DFT results

Crystal, Case, Functional, Remark, Binding energy Eb of the oxygen 1s level with respect to the vacuum level of the surface without adsorbates (calibrated to one measured line) [eV], O 1s binding energy shift relative to the substrate peak [eV], Initial-state component of the O 1s binding energy shift with respect to the substrate line [eV], O 1s final-state shift vs. the substrate line [eV]
α-quartz SiO2(0001) with 9.7 F per nm², "O atom (bonded to H and C, and to Si of the surface; donating an H bond to F) of intact adsorbed MeOH, at a coverage of 0.70/nm²", r2SCAN ΔSCF on r2SCAN+rVV10 geometries, "its lab check passed, but had no case like this", 540.25, 1.25, 0.58, 0.67